- MgCdZn₂O₄ (#121), electron carriers: r²SCAN+SOC S at carrier concentration 1e+18 cm⁻³ and T = 300 K -305 uV/K, S at carrier concentration 1e+19 cm⁻³ and T = 300 K -130 uV/K, S at carrier concentration 1e+20 cm⁻³ and T = 300 K -36 uV/K
- NaCd₄P₃ (#166), electron carriers: r²SCAN+SOC (remark: The undoped crystal's own electrons and holes change the coefficient by 10 μV/K or more up to 10¹⁸ per cm³ at 600 K and up to 10¹⁸ at 900 K, and the second set's often at heavier doping and lower temperature too. Those values hang on the gap, and on giving electrons and holes the same relaxation time. r2SCAN usually makes a gap too narrow. HSE06 gives these bands a gap of 0.65 eV) S at carrier concentration 1e+18 cm⁻³ and T = 300 K -186 uV/K, S at carrier concentration 1e+19 cm⁻³ and T = 300 K -70 uV/K, S at carrier concentration 1e+20 cm⁻³ and T = 300 K -35 uV/K
- AuGeAs (#5), electron carriers: HSE06+SOC S at carrier concentration 1e+18 cm⁻³ and T = 300 K -364 uV/K, S at carrier concentration 1e+19 cm⁻³ and T = 300 K -192 uV/K, S at carrier concentration 1e+20 cm⁻³ and T = 300 K -100 uV/K, S at carrier concentration 1e+21 cm⁻³ and T = 300 K -46 uV/K
- chloromagnesite (MgCl₂), holes: r²SCAN+SOC S at carrier concentration 1e+18 cm⁻³ and T = 300 K 621 uV/K, S at carrier concentration 1e+19 cm⁻³ and T = 300 K 423 uV/K, S at carrier concentration 1e+20 cm⁻³ and T = 300 K 230 uV/K, S at carrier concentration 1e+21 cm⁻³ and T = 300 K 78 uV/K
- Mg2Mo3O8 (P63mc), holes: r²SCAN+U+SOC (remark: The holes are so heavy that they may hop rather than move in bands, which the calculation assumes) S at carrier concentration 1e+18 cm⁻³ and T = 300 K 825 uV/K, S at carrier concentration 1e+19 cm⁻³ and T = 300 K 626 uV/K, S at carrier concentration 1e+20 cm⁻³ and T = 300 K 428 uV/K, S at carrier concentration 1e+21 cm⁻³ and T = 300 K 228 uV/K
- BaS₃O₉ (#4), holes: HSE06+SOC (remark: The holes are so heavy that they may hop rather than move in bands, which the calculation assumes) S at carrier concentration 1e+18 cm⁻³ and T = 300 K 792 uV/K, S at carrier concentration 1e+19 cm⁻³ and T = 300 K 594 uV/K, S at carrier concentration 1e+20 cm⁻³ and T = 300 K 395 uV/K, S at carrier concentration 1e+21 cm⁻³ and T = 300 K 191 uV/K
- zircon-type YAsO₄ (#141), holes: HSE06+SOC S at carrier concentration 1e+18 cm⁻³ and T = 300 K 724 uV/K, S at carrier concentration 1e+19 cm⁻³ and T = 300 K 526 uV/K, S at carrier concentration 1e+20 cm⁻³ and T = 300 K 332 uV/K, S at carrier concentration 1e+21 cm⁻³ and T = 300 K 168 uV/K
- C₁₂H₈O₁₄Sr₂ (#2), electron carriers: HSE06+SOC (remark: The electrons are so heavy that they may hop rather than move in bands, which the calculation assumes) S at carrier concentration 1e+18 cm⁻³ and T = 300 K -714 uV/K, S at carrier concentration 1e+19 cm⁻³ and T = 300 K -515 uV/K, S at carrier concentration 1e+20 cm⁻³ and T = 300 K -316 uV/K, S at carrier concentration 1e+21 cm⁻³ and T = 300 K -110 uV/K
- KPt2Se3 (R-3m), electrons: r²SCAN+SOC (remark: The undoped crystal's own electrons and holes change the coefficient by 10 μV/K or more up to 10¹⁸ per cm³ at 900 K, and the second set's often at heavier doping and lower temperature too. Those values hang on the gap, and on giving electrons and holes the same relaxation time. r2SCAN usually makes a gap too narrow. HSE06 gives these bands a gap of 1.44 eV) S at carrier concentration 1e+18 cm⁻³ and T = 300 K -471 uV/K, S at carrier concentration 1e+19 cm⁻³ and T = 300 K -276 uV/K, S at carrier concentration 1e+20 cm⁻³ and T = 300 K -110 uV/K, S at carrier concentration 1e+21 cm⁻³ and T = 300 K -29 uV/K
- Bi₄Ti₃O₁₂ (#9), electron carriers: r²SCAN+SOC S at carrier concentration 1e+18 cm⁻³ and T = 300 K -503 uV/K, S at carrier concentration 1e+19 cm⁻³ and T = 300 K -305 uV/K, S at carrier concentration 1e+20 cm⁻³ and T = 300 K -109 uV/K, S at carrier concentration 1e+21 cm⁻³ and T = 300 K -38 uV/K
- Zn4TeSe3 (P-43m), electrons: r²SCAN+SOC S at carrier concentration 1e+18 cm⁻³ and T = 300 K -238 uV/K, S at carrier concentration 1e+19 cm⁻³ and T = 300 K -85 uV/K, S at carrier concentration 1e+20 cm⁻³ and T = 300 K -24 uV/K
- RbInW₂O₈ (#164), electron carriers: HSE06+SOC (remark: The electrons are so heavy that they may hop rather than move in bands, which the calculation assumes) S at carrier concentration 1e+18 cm⁻³ and T = 300 K -765 uV/K, S at carrier concentration 1e+19 cm⁻³ and T = 300 K -567 uV/K, S at carrier concentration 1e+20 cm⁻³ and T = 300 K -368 uV/K, S at carrier concentration 1e+21 cm⁻³ and T = 300 K -166 uV/K
- Au₃ScO₆ (#2), holes: r²SCAN+SOC (remark: The undoped crystal's own electrons and holes change the coefficient by 10 μV/K or more up to 10¹⁸ per cm³ at 900 K, and the second set's often at heavier doping and lower temperature too. Those values hang on the gap, and on giving electrons and holes the same relaxation time. r2SCAN usually makes a gap too narrow. HSE06 gives these bands a gap of 2.52 eV) S at carrier concentration 1e+18 cm⁻³ and T = 300 K 605 uV/K, S at carrier concentration 1e+19 cm⁻³ and T = 300 K 408 uV/K, S at carrier concentration 1e+20 cm⁻³ and T = 300 K 218 uV/K, S at carrier concentration 1e+21 cm⁻³ and T = 300 K 95 uV/K
- cubic ThO₂, holes: r²SCAN+SOC S at carrier concentration 1e+18 cm⁻³ and T = 300 K 756 uV/K, S at carrier concentration 1e+19 cm⁻³ and T = 300 K 558 uV/K, S at carrier concentration 1e+20 cm⁻³ and T = 300 K 361 uV/K, S at carrier concentration 1e+21 cm⁻³ and T = 300 K 177 uV/K
- Cu₄In₃AlSe₈ (#1), holes: HSE06+SOC S at carrier concentration 1e+18 cm⁻³ and T = 300 K 510 uV/K, S at carrier concentration 1e+19 cm⁻³ and T = 300 K 316 uV/K, S at carrier concentration 1e+20 cm⁻³ and T = 300 K 147 uV/K, S at carrier concentration 1e+21 cm⁻³ and T = 300 K 51 uV/K
- Rb₃Sb₂Br₉ (#164), electron carriers: HSE06+SOC S at carrier concentration 1e+18 cm⁻³ and T = 300 K -562 uV/K, S at carrier concentration 1e+19 cm⁻³ and T = 300 K -366 uV/K, S at carrier concentration 1e+20 cm⁻³ and T = 300 K -179 uV/K, S at carrier concentration 1e+21 cm⁻³ and T = 300 K -31 uV/K
- Ag₂HgSiTe₂Se₂ (#5), holes: r²SCAN+SOC (remark: The undoped crystal's own electrons and holes change the coefficient by 10 μV/K or more up to 10¹⁸ per cm³ at 600 K and up to 10¹⁹ at 900 K, and the second set's often at heavier doping and lower temperature too. Those values, of which some even have their sign reversed, hang on the gap, and on giving electrons and holes the same relaxation time. r2SCAN usually makes a gap too narrow. HSE06 gives these bands a gap of 0.88 eV) S at carrier concentration 1e+18 cm⁻³ and T = 300 K 442 uV/K, S at carrier concentration 1e+19 cm⁻³ and T = 300 K 260 uV/K, S at carrier concentration 1e+20 cm⁻³ and T = 300 K 146 uV/K, S at carrier concentration 1e+21 cm⁻³ and T = 300 K 70 uV/K
- SrNb₂O₆ (#55), electron carriers: r²SCAN+SOC S at carrier concentration 1e+18 cm⁻³ and T = 300 K -503 uV/K, S at carrier concentration 1e+19 cm⁻³ and T = 300 K -307 uV/K, S at carrier concentration 1e+20 cm⁻³ and T = 300 K -133 uV/K, S at carrier concentration 1e+21 cm⁻³ and T = 300 K -36 uV/K
- InAlO₃ (#148), electron carriers: HSE06+SOC S at carrier concentration 1e+18 cm⁻³ and T = 300 K -343 uV/K, S at carrier concentration 1e+19 cm⁻³ and T = 300 K -160 uV/K, S at carrier concentration 1e+20 cm⁻³ and T = 300 K -44 uV/K
- rankinite (Ca₃Si₂O₇), holes: r²SCAN+SOC S at carrier concentration 1e+18 cm⁻³ and T = 300 K 649 uV/K, S at carrier concentration 1e+19 cm⁻³ and T = 300 K 451 uV/K, S at carrier concentration 1e+20 cm⁻³ and T = 300 K 256 uV/K, S at carrier concentration 1e+21 cm⁻³ and T = 300 K 79 uV/K
- MgHgSn₂As₄ (#82), holes: r²SCAN+SOC (remark: The undoped crystal's own electrons and holes change the coefficient by 10 μV/K or more up to 10¹⁸ per cm³ at 300 K, up to 10¹⁹ at 600 K and up to 10²⁰ at 900 K, and the second set's often at heavier doping and lower temperature too. Those values, of which some even have their sign reversed, hang on the gap, and on giving electrons and holes the same relaxation time. r2SCAN usually makes a gap too narrow. HSE06 gives these bands a gap of 0.41 eV) S at carrier concentration 1e+18 cm⁻³ and T = 300 K 262 uV/K, S at carrier concentration 1e+19 cm⁻³ and T = 300 K 269 uV/K, S at carrier concentration 1e+20 cm⁻³ and T = 300 K 118 uV/K, S at carrier concentration 1e+21 cm⁻³ and T = 300 K 46 uV/K
- MoSeS (#164), holes: r²SCAN+SOC (remark: The undoped crystal's own electrons and holes change the coefficient by 10 μV/K or more up to 10¹⁹ per cm³ at 900 K, and the second set's often at heavier doping and lower temperature too. Those values hang on the gap, and on giving electrons and holes the same relaxation time. r2SCAN usually makes a gap too narrow. HSE06 gives these bands a gap of 1.26 eV) S at carrier concentration 1e+18 cm⁻³ and T = 300 K 496 uV/K, S at carrier concentration 1e+19 cm⁻³ and T = 300 K 300 uV/K, S at carrier concentration 1e+20 cm⁻³ and T = 300 K 124 uV/K, S at carrier concentration 1e+21 cm⁻³ and T = 300 K 17 uV/K
- ZnPtTeO₆ (#163), electron carriers: r²SCAN+SOC S at carrier concentration 1e+18 cm⁻³ and T = 300 K -374 uV/K, S at carrier concentration 1e+19 cm⁻³ and T = 300 K -187 uV/K, S at carrier concentration 1e+20 cm⁻³ and T = 300 K -57 uV/K, S at carrier concentration 1e+21 cm⁻³ and T = 300 K -54 uV/K
- K2HgO2 (I4/mmm), holes: HSE06+SOC S at carrier concentration 1e+18 cm⁻³ and T = 300 K 684 uV/K, S at carrier concentration 1e+19 cm⁻³ and T = 300 K 486 uV/K, S at carrier concentration 1e+20 cm⁻³ and T = 300 K 291 uV/K, S at carrier concentration 1e+21 cm⁻³ and T = 300 K 128 uV/K
- Hg₄TeS₃ (#31), holes: r²SCAN+SOC (remark: The undoped crystal's own electrons and holes change the coefficient by 10 μV/K or more up to 10¹⁹ per cm³ at 300 K, up to 10²⁰ at 600 K and up to 10²⁰ at 900 K, and the second set's often at heavier doping and lower temperature too. Those values, of which some even have their sign reversed, hang on the gap, and on giving electrons and holes the same relaxation time. r2SCAN usually makes a gap too narrow) S at carrier concentration 1e+18 cm⁻³ and T = 300 K -64 uV/K, S at carrier concentration 1e+19 cm⁻³ and T = 300 K 93 uV/K, S at carrier concentration 1e+20 cm⁻³ and T = 300 K 133 uV/K, S at carrier concentration 1e+21 cm⁻³ and T = 300 K 51 uV/K
- BaSrBi₂O₆ (#4), electron carriers: HSE06+SOC S at carrier concentration 1e+18 cm⁻³ and T = 300 K -359 uV/K, S at carrier concentration 1e+19 cm⁻³ and T = 300 K -174 uV/K, S at carrier concentration 1e+20 cm⁻³ and T = 300 K -74 uV/K
- Ga₄SnSb₂Se (#121), holes: r²SCAN+SOC (remark: The undoped crystal's own electrons and holes change the coefficient by 10 μV/K or more up to 10¹⁹ per cm³ at 600 K and up to 10¹⁹ at 900 K, and the second set's often at heavier doping and lower temperature too. Those values, of which some even have their sign reversed, hang on the gap, and on giving electrons and holes the same relaxation time. r2SCAN usually makes a gap too narrow. HSE06 gives these bands a gap of 0.59 eV) S at carrier concentration 1e+18 cm⁻³ and T = 300 K 390 uV/K, S at carrier concentration 1e+19 cm⁻³ and T = 300 K 215 uV/K, S at carrier concentration 1e+20 cm⁻³ and T = 300 K 92 uV/K, S at carrier concentration 1e+21 cm⁻³ and T = 300 K 38 uV/K
- PbSe (#63), electron carriers: r²SCAN+SOC (remark: The undoped crystal's own electrons and holes change the coefficient by 10 μV/K or more up to 10¹⁹ per cm³ at 900 K, and the second set's often at heavier doping and lower temperature too. Those values hang on the gap, and on giving electrons and holes the same relaxation time. r2SCAN usually makes a gap too narrow. HSE06 gives these bands a gap of 0.88 eV) S at carrier concentration 1e+18 cm⁻³ and T = 300 K -431 uV/K, S at carrier concentration 1e+19 cm⁻³ and T = 300 K -247 uV/K, S at carrier concentration 1e+20 cm⁻³ and T = 300 K -125 uV/K, S at carrier concentration 1e+21 cm⁻³ and T = 300 K -46 uV/K
- PbO2 (C2/m), electrons: r²SCAN+SOC (remark: The undoped crystal's own electrons and holes change the coefficient by 10 μV/K or more up to 10¹⁸ per cm³ at 300 K, up to 10¹⁹ at 600 K and up to 10¹⁹ at 900 K, and the second set's often at heavier doping and lower temperature too. Those values hang on the gap, and on giving electrons and holes the same relaxation time. r2SCAN usually makes a gap too narrow. HSE06 gives these bands a gap of 0.77 eV) S at carrier concentration 1e+18 cm⁻³ and T = 300 K -163 uV/K, S at carrier concentration 1e+19 cm⁻³ and T = 300 K -122 uV/K, S at carrier concentration 1e+20 cm⁻³ and T = 300 K -32 uV/K
- HoMgIn (P-62m), electrons: HSE S at carrier concentration 1e+18 cm⁻³ and T = 300 K -12 uV/K, S at carrier concentration 1e+19 cm⁻³ and T = 300 K -12 uV/K, S at carrier concentration 1e+20 cm⁻³ and T = 300 K -11 uV/K, S at carrier concentration 1e+21 cm⁻³ and T = 300 K -11 uV/K
- TiGeO₃ (#87), electron carriers: r²SCAN+U+SOC S at carrier concentration 1e+18 cm⁻³ and T = 300 K -521 uV/K, S at carrier concentration 1e+19 cm⁻³ and T = 300 K -325 uV/K, S at carrier concentration 1e+20 cm⁻³ and T = 300 K -148 uV/K, S at carrier concentration 1e+21 cm⁻³ and T = 300 K -29 uV/K
- Cd4TeS3 (R3m), electrons: r²SCAN+SOC (remark: The undoped crystal's own electrons and holes change the coefficient by 10 μV/K or more up to 10¹⁸ per cm³ at 300 K, up to 10¹⁹ at 600 K and up to 10¹⁹ at 900 K, and the second set's often at heavier doping and lower temperature too. Those values hang on the gap, and on giving electrons and holes the same relaxation time. r2SCAN usually makes a gap too narrow. HSE06 gives these bands a gap of 0.37 eV) S at carrier concentration 1e+18 cm⁻³ and T = 300 K -61 uV/K, S at carrier concentration 1e+19 cm⁻³ and T = 300 K -86 uV/K, S at carrier concentration 1e+20 cm⁻³ and T = 300 K -26 uV/K